We ran HSE06 hybrid DFT on Rh9TaNp2 (P-3m1) (remark: doubtful) and found that its formation energy referenced to the Pm-3m phases of NpRh3 and TaRh3 is -3.777 meV atom⁻¹.